DFT results

[RPBE] zincblende indium(III) arsenide(110) surface, t_film = 13.1 Å: electron affinity = 4.23 eV; vs measured: electron affinity 4.9 eV (single crystal, (110) face, photoelectric threshold minus gap)
[r2SCAN meta-GGA] Mo [Im-3m], (111) surface, 6.3 Å film (remark: doubtful: it includes the strain energy of another functional's geometry): surface energy = 3.31 J/m2; vs measured: Mo (bcc, Im-3m): mean surface energy 2.2 J/m²